amorphous In-Zn-O with In:Zn = 5:1, O atom (bonded to 3 In; 2.68 Å from the defect) at interstitial H (charge -1; as H on metal; nearest metals In at 1.8 Å, In at 1.9 Å, In at 2.1 Å, Zn at 3.1 Å and In at 3.4 Å) by r2SCAN (remark: such values missed their lab check; a learned potential made the glass; the structure isn't a minimum in HSE06; usually not the lowest form at this charge) => quadrupole coupling C_Q of ¹⁷O 5.24 MHz, field-gradient asymmetry η 0.58
amorphous In-Ga-O with In:Ga = 1:5, O atom (bonded to 1 In and 2 Ga; 3.18 Å from the defect) at an O vacancy (charge 0; the missing O was bonded to 1 In and 2 Ga; nearest metals Ga at 1.4 Å, In at 2.0 Å, Ga at 2.7 Å, Ga at 2.9 Å and Ga at 3.3 Å) by r2SCAN (remark: such values missed their lab check; a learned potential made the glass) => quadrupole coupling C_Q of ¹⁷O 6.03 MHz, field-gradient asymmetry η 0.47
amorphous form of Ga₂O₃, O atom (bonded to 3 Ga; 2.99 Å from the defect) at an O vacancy (charge 0; the missing O was bonded to 3 Ga; nearest metals Ga at 1.4 Å, Ga at 1.8 Å, Ga at 2.2 Å, Ga at 2.8 Å and Ga at 3.0 Å) by LAK on r2SCAN geometries (remark: such values missed their lab check; a learned potential made the glass) => quadrupole coupling C_Q of ¹⁷O 4.28 MHz
amorphous In-Ga-Zn oxide (In:Ga:Zn = 2:1:3), O atom (bonded to 2 In and 2 Zn at 2.04 to 2.16 Å), defect-free, quenched sample 5 by LAK on r2SCAN geometries (remark: such values missed their lab check; a learned potential made the glass) => quadrupole coupling C_Q of ¹⁷O 3.27 MHz
a-In–Ga–Zn–O with cation ratio In:Ga:Zn = 5:1:6, O atom (bonded to 1 In, 1 Ga and 1 Zn; 3.32 Å from the defect) at interstitial H (charge -1; as H on metal; nearest metals Zn at 1.6 Å, In at 2.6 Å, Zn at 2.7 Å, Ga at 3.1 Å and Zn at 3.1 Å) by HSE06 on r2SCAN geometries (remark: such values missed their lab check; a learned potential made the glass; usually not the lowest form at this charge; includes a lasting rearrangement of the glass) => quadrupole coupling C_Q of ¹⁷O 5.15 MHz
amorphous In-Zn oxide (In:Zn = 1:5), O atom (bonded to 4 Zn; 1.57 Å from the defect) at interstitial H (charge +1; as a hydroxyl; nearest metals Zn at 2.2 Å, Zn at 2.3 Å, Zn at 2.4 Å, Zn at 2.5 Å and Zn at 2.6 Å) by HSE06 on r2SCAN geometries (remark: such values missed their lab check; a learned potential made the glass) => quadrupole coupling C_Q of ¹⁷O 1.51 MHz
a-In–Ga–Zn–O with cation ratio In:Ga:Zn = 3:2:1, O atom (bonded to 1 In, 1 Ga and 1 Zn; 3.43 Å from the defect) at interstitial H (charge -1; as H on metal; nearest metals Ga at 1.5 Å, In at 2.3 Å, Ga at 3.4 Å, Ga at 3.7 Å and Zn at 3.8 Å) by r2SCAN (remark: such values missed their lab check; a learned potential made the glass; usually not the lowest form at this charge; includes a lasting rearrangement of the glass) => quadrupole coupling C_Q of ¹⁷O 4.96 MHz, field-gradient asymmetry η 0.62
amorphous In-Ga-O with In:Ga = 1:1, O atom (bonded to 1 In and 2 Ga; 2.66 Å from the defect) at two interstitial H from a split H2 (charge 0; as one H on metal and a hydroxyl; the metals nearest to either H are In at 1.8 Å, Ga at 2.3 Å, In at 2.7 Å, In at 2.7 Å and In at 2.8 Å) by HSE06 on r2SCAN geometries (remark: such values missed their lab check; a learned potential made the glass) => quadrupole coupling C_Q of ¹⁷O 6.15 MHz
amorphous In-Ga oxide (In:Ga = 2:1), O atom (bonded to 2 In and 2 Ga; 3.42 Å from the defect) at interstitial H (charge -1; as a hydroxyl; nearest metals In at 2.4 Å, In at 2.5 Å, In at 2.5 Å, In at 2.9 Å and Ga at 3.2 Å) by LAK on r2SCAN geometries (remark: such values missed their lab check; a learned potential made the glass; it may ionize in a larger cell; metals trap two of the electrons, and in HSE06 such forms are almost never as stable as charge +1; includes a lasting rearrangement of the glass) => quadrupole coupling C_Q of ¹⁷O -2.15 MHz
a-In–Ga–Zn–O with cation ratio In:Ga:Zn = 3:1:1, O atom (bonded to 3 In and 1 Zn; to 3 In without the defect; 3.91 Å from the defect) at an O vacancy holding one H (charge +1; as H on metal; the missing O was bonded to 2 In and 2 Zn; nearest metals Zn at 1.5 Å, In at 2.2 Å, In at 2.3 Å, Zn at 2.3 Å and Zn at 3.4 Å) by r2SCAN (remark: such values missed their lab check; a learned potential made the glass; the sign means little, as η is near 1) => quadrupole coupling C_Q of ¹⁷O 1.99 MHz, field-gradient asymmetry η 0.99
amorphous In-Ga oxide (In:Ga = 1:2), O atom (bonded to 2 In and 2 Ga; to 1 In and 2 Ga without the defect; 2.00 Å from the defect) at an O vacancy with one H 3.6 Å away (charge -1; as H on metal; the missing O was bonded to 1 In and 2 Ga; the metals nearest to the vacant site are In at 1.5 Å, Ga at 1.7 Å, In at 2.5 Å, Ga at 3.0 Å and Ga at 3.3 Å) by r2SCAN (remark: such values missed their lab check; a learned potential made the glass; metals trap two of the electrons, and in HSE06 such forms are almost never as stable as charge +1) => quadrupole coupling C_Q of ¹⁷O -2.92 MHz, field-gradient asymmetry η 0.84
a-In–Ga–Zn–O with cation ratio In:Ga:Zn = 1:4:1, O atom (bonded to 3 Ga at 1.83 to 1.97 Å) (the higher in coupling of 2 such), quenched, defect-free, sample ID 7 by LAK on r2SCAN geometries (remark: such values missed their lab check; a learned potential made the glass) => quadrupole coupling C_Q of ¹⁷O 5.13 MHz
amorphous In-Zn oxide (In:Zn = 2:1), O atom (bonded to 2 In and 1 Zn; to 3 In and 1 Zn without the defect; 3.73 Å from the defect) at interstitial H (charge +1; as a hydroxyl; nearest metals Zn at 2.5 Å, In at 2.6 Å, In at 2.6 Å, Zn at 2.7 Å and In at 2.8 Å) by HSE06 on r2SCAN geometries (remark: such values missed their lab check; a learned potential made the glass) => quadrupole coupling C_Q of ¹⁷O 4.02 MHz
amorphous Ga-Zn oxide (Ga:Zn = 1:5), O atom (bonded to 1 Ga and 2 Zn; 2.79 Å from the defect) at an O vacancy (charge 0; the missing O was bonded to 4 Zn; nearest metals Zn at 1.5 Å, Zn at 1.8 Å, Zn at 1.9 Å, Zn at 2.5 Å and Zn at 3.3 Å) by HSE06 on r2SCAN geometries (remark: such values missed their lab check; a learned potential made the glass) => quadrupole coupling C_Q of ¹⁷O 5.84 MHz
a-In–Ga–Zn–O with cation ratio In:Ga:Zn = 4:1:1, O atom (bonded to 2 Ga and 1 Zn; 3.28 Å from the defect) at an O vacancy holding one H (charge -1; as H on metal; the missing O was bonded to 2 In, 1 Ga and 1 Zn; nearest metals Zn at 2.0 Å, In at 2.2 Å, In at 2.3 Å, Ga at 2.5 Å and Ga at 3.3 Å) by LAK on r2SCAN geometries (remark: such values missed their lab check; a learned potential made the glass; it may ionize in a larger cell; metals trap two of the electrons, and in HSE06 such forms are almost never as stable as charge +1) => quadrupole coupling C_Q of ¹⁷O 4.73 MHz
a-In–Ga–Zn–O with cation ratio In:Ga:Zn = 2:1:1, O atom (bonded to 3 In and 1 Ga; 2.70 Å from the defect) at an O vacancy (charge +2; the missing O was bonded to 1 In and 2 Ga; nearest metals Ga at 1.7 Å, Ga at 2.2 Å, In at 2.3 Å, Zn at 3.1 Å and In at 3.3 Å) by HSE06 on r2SCAN geometries (remark: such values missed their lab check; a learned potential made the glass; includes a lasting rearrangement of the glass) => quadrupole coupling C_Q of ¹⁷O 4.30 MHz
amorphous Ga-Zn oxide (Ga:Zn = 1:2), O atom (bonded to 2 Ga and 1 Zn; 3.37 Å from the defect) at an O vacancy (charge 0; the missing O was bonded to 1 Ga and 3 Zn; nearest metals Zn at 1.7 Å, Zn at 1.8 Å, Zn at 1.9 Å, Ga at 3.0 Å and Zn at 3.2 Å) by LAK on r2SCAN geometries (remark: such values missed their lab check; a learned potential made the glass; includes a lasting rearrangement of the glass) => quadrupole coupling C_Q of ¹⁷O 4.35 MHz
a-In–Ga–Zn–O with cation ratio In:Ga:Zn = 2:1:2, O atom (bonded to 2 Ga and 2 Zn; 3.10 Å from the defect) at an O vacancy (charge 0; the missing O was bonded to 2 In and 1 Zn; nearest metals In at 1.7 Å, In at 1.9 Å, Zn at 2.0 Å, Zn at 2.9 Å and Ga at 3.6 Å) by r2SCAN (remark: such values missed their lab check; a learned potential made the glass) => quadrupole coupling C_Q of ¹⁷O -2.20 MHz, field-gradient asymmetry η 0.45
amorphous Ga-Zn-O with Ga:Zn = 5:1, O atom (bonded to 3 Ga; 2.45 Å from the defect) at an O vacancy with one H 4.0 Å away (charge +1; as H on metal; the missing O was bonded to 3 Ga; the metals nearest to the vacant site are Ga at 1.7 Å, Ga at 2.1 Å, Ga at 2.4 Å, Ga at 3.0 Å and Ga at 3.4 Å) by LAK on r2SCAN geometries (remark: such values missed their lab check; a learned potential made the glass; includes a lasting rearrangement of the glass) => quadrupole coupling C_Q of ¹⁷O 4.62 MHz
amorphous In-Zn-O with In:Zn = 1:1, O atom (neighbours Zn at 1.84 Å (which has 4 O), Zn at 1.86 Å (4 O), In at 2.05 Å (5 O); 3.91 Å from the defect) at interstitial H (charge -1; as H on metal; nearest metals Zn at 1.6 Å, In at 2.0 Å, Zn at 2.4 Å, Zn at 2.7 Å and Zn at 3.1 Å) by r2SCAN (remark: such values missed their lab check; a learned potential made the glass; usually not the lowest form at this charge; includes a lasting rearrangement of the glass) => quadrupole coupling C_Q of ¹⁷O 4.58 MHz, field-gradient asymmetry η 0.55
amorphous Ga-Zn-O with Ga:Zn = 1:1, O atom (bonded to 2 Ga and 2 Zn at 1.99 to 2.05 Å), quenched, defect-free, sample ID 4 by LAK on r2SCAN geometries (remark: such values missed their lab check; a learned potential made the glass; the sign means little, as η is near 1) => quadrupole coupling C_Q of ¹⁷O 2.38 MHz
amorphous form of In₂O₃, O atom (bonded to 3 In at 2.05 to 2.17 Å), quenched, defect-free, sample ID 5 by r2SCAN with semicore states (remark: such values missed their lab check; a learned potential made the glass) => quadrupole coupling C_Q of ¹⁷O 5.32 MHz
amorphous In-Zn-O with In:Zn = 1:3, O atom (bonded to 2 In and 2 Zn; 3.90 Å from the defect) (the higher in coupling of 2 such) at an O vacancy with one H 4.1 Å away (charge -1; as H on metal; the missing O was bonded to 1 In and 3 Zn; the metals nearest to the vacant site are In at 1.4 Å, Zn at 1.8 Å, Zn at 2.1 Å, Zn at 2.7 Å and Zn at 3.3 Å) by HSE06 on r2SCAN geometries (remark: such values missed their lab check; a learned potential made the glass; it may ionize in a larger cell; metals trap two of the electrons, and in HSE06 such forms are almost never as stable as charge +1) => quadrupole coupling C_Q of ¹⁷O 2.22 MHz
amorphous In-Zn oxide (In:Zn = 1:2), O atom (bonded to 1 In and 3 Zn; 2.99 Å from the defect) at an O vacancy holding two H (charge 0; as two H on metals; the missing O was bonded to 2 In and 1 Zn; nearest metals Zn at 1.8 Å, In at 1.9 Å, In at 2.4 Å, In at 3.1 Å and Zn at 3.6 Å) by HSE06 on r2SCAN geometries (remark: such values missed their lab check; a learned potential made the glass) => quadrupole coupling C_Q of ¹⁷O 3.01 MHz